Computed values

| formula | symmetry | case | method | remark | result |
|---|---|---|---|---|---|
| Ta | Im-3m, no. 229 | Zn on Ta's site at the 1/2⟨111⟩ edge dislocation, Burgers vector 1/2⟨111⟩, line along ⟨112⟩, glide plane (110), one defect per 8.0 Å of line | RPBE on PBEsol geometries | the same calculation in r2SCAN missed its lab check | dislocation binding energy Eb (Eb > 0 means attraction) 0.54 eV |
| InP | F-43m, no. 216 | In on P's site at the In core of the 30° Shockley partial, Burgers vector 1/6⟨112⟩, line along ⟨110⟩, glide plane (111), core structure: glide set, with its core atoms paired along the line, one defect per 16.7 Å of line | r²SCAN | this method missed its lab check in Si | defect–dislocation binding energy at EF = EV + 0.56 eV, positive for attraction 1.19 eV; defect–dislocation binding energy at EF = EV + 1.01 eV, positive for attraction 0.93 eV |
| Si | Fd-3m, no. 227 | interstitial Zn at the perfect screw dislocation, Burgers vector 1/2⟨110⟩, line along ⟨110⟩, core structure: glide set, reconstructed with a double period, one defect per 15.4 Å of line | r²SCAN | this method missed its lab check; the clean core has a lower form, which was corrected for | segregation energy from the bulk (charge state +1) to the dislocation core (charge state 0), Fermi level at mid-gap, sign chosen so that positive means attraction 1.34 eV; dislocation binding energy of the defect with charge +2, positive if attractive 1.02 eV; dislocation binding energy of the defect with charge +1, positive if attractive 1.06 eV; dislocation binding energy of the defect with charge 0, positive if attractive 1.35 eV |
| GaSb | F-43m, no. 216 | interstitial Zn at the Sb core of the 90° Shockley partial, Burgers vector 1/6⟨112⟩, line along ⟨110⟩, glide plane (111), core structure: glide set, with the double-period reconstruction, one defect per 17.3 Å of line | r²SCAN | this method missed its lab check in Si; the core shifts or is rebuilt, so it depends on the defects' spacing; includes the potential of a charged line, which depends on the cell | defect–dislocation binding energy at EF = EV + 0.07 eV, positive for attraction 0.93 eV; defect–dislocation binding energy at EF = EV + 0.35 eV, positive for attraction 1.49 eV |
| Ge | Fd-3m, no. 227 | interstitial Li at the perfect screw dislocation, Burgers vector 1/2⟨110⟩, line along ⟨110⟩, core structure: glide set, reconstructed with a double period, one defect per 16.1 Å of line | r²SCAN | this method missed its lab check in Si; the clean core has a lower form, which was corrected for; the clean dislocation would itself be charged | dislocation binding energy of the defect with charge +1, positive if attractive 0.43 eV |
| GaP | F-43m, no. 216 | Ni on Ga's site at the Ga core of the 90° Shockley partial, Burgers vector 1/6⟨112⟩, line along ⟨110⟩, glide plane (111), core structure: glide set, with the double-period reconstruction, one defect per 15.4 Å of line | HSE06 on r2SCAN geometries | the same calculation in r2SCAN missed its lab check in Si | segregation energy from the bulk (charge state -1) to the dislocation core (charge state 0), Fermi level at mid-gap, sign chosen so that positive means attraction 0.57 eV; dislocation binding energy of the defect with charge 0, positive if attractive 1.31 eV; dislocation binding energy of the defect with charge -1, positive if attractive -0.30 eV |
| Zr | P63/mmc, no. 194 | Sn on Zr's site at the prismatic ⟨a⟩ edge dislocation, Burgers vector 1/3⟨11-20⟩, line along [0001], glide plane (1-100), one defect per 10.2 Å of line | r2SCAN on PBEsol geometries | this method missed its lab check in other metals | dislocation binding energy Eb (Eb > 0 means attraction) 0.37 eV |
| SZn | F-43m, no. 216 | Cu on Zn's site at the Zn core of the 30° Shockley partial, Burgers vector 1/6⟨112⟩, line along ⟨110⟩, glide plane (111), core structure: glide set, unreconstructed, one defect per 15.2 Å of line | HSE06 on r2SCAN geometries | the same calculation in r2SCAN missed its lab check in Si; includes the potential of a charged line, which depends on the cell | defect–dislocation binding energy at EF = EV + 1.05 eV, positive for attraction 1.13 eV; defect–dislocation binding energy at EF = EV + 2.42 eV, positive for attraction 1.13 eV |
| Cu | Fm-3m, no. 225 | Ni on Cu's site at the 1/2⟨110⟩ 60° dislocation, Burgers vector 1/2⟨110⟩, line along ⟨110⟩, glide plane (111), one defect per 7.6 Å of line | RPBE on PBEsol geometries | the same calculation in r2SCAN missed its lab check | dislocation binding energy Eb (Eb > 0 means attraction) 0.04 eV |
| AsGa | F-43m, no. 216 | O on As's site at the Ga core of the Lomer edge dislocation, Burgers vector 1/2⟨110⟩, line along ⟨110⟩, glide plane (001), core structure: 5/7 ring, one defect per 16.0 Å of line | HSE06 on r2SCAN geometries | the same calculation in r2SCAN missed its lab check in Si; includes the potential of a charged line, which depends on the cell; the crystal between the cell's cores is strongly sheared | defect–dislocation binding energy at EF = EV + 0.28 eV, positive for attraction 1.88 eV; defect–dislocation binding energy at EF = EV + 0.69 eV, positive for attraction 1.88 eV |
| GaN | P63mc, no. 186 | Na on Ga's site at the threading edge (a-type) dislocation, Burgers vector 1/3⟨11-20⟩, line along [0001], glide plane (1-100), core structure: 5/7 ring, one defect per 10.4 Å of line | HSE06 on r2SCAN geometries | the same calculation in r2SCAN missed its lab check in Si | dislocation binding energy (positive = attractive), EF at 51% of the gap above the VBM, charge +1 at the core and -2 in the bulk 2.60 eV; dislocation binding energy of the defect with charge +1, positive if attractive 4.97 eV; dislocation binding energy of the defect with charge 0, positive if attractive 3.74 eV; dislocation binding energy of the defect with charge -2, positive if attractive 1.82 eV |
| AsB | F-43m, no. 216 | P on B's site at the B core of the 30° Shockley partial, Burgers vector 1/6⟨112⟩, line along ⟨110⟩, glide plane (111), core structure: glide set, with its core atoms paired along the line, one defect per 13.5 Å of line | r²SCAN | this method missed its lab check in Si; includes the potential of a charged line, which depends on the cell | dislocation binding energy of the defect with charge +2, positive if attractive 1.65 eV; dislocation binding energy of the defect with charge +1, positive if attractive 1.75 eV |